Crystal	Case	Theory	Remark	E_a(D) of the defect (q = +2, 100–400 °C) [eV]	log₁₀(D₀ / cm² s⁻¹) for charge state +2, 100–400 °C
V_O defect in amorphous InGaZnO4	168-atom sample no. 8	DD-PBE0 + transition-state theory with r2SCAN prefactors	a learned potential made the glass; not checked against measurements; corrected for the glass's own relaxation; a lower path may be missing	1.45	-1.2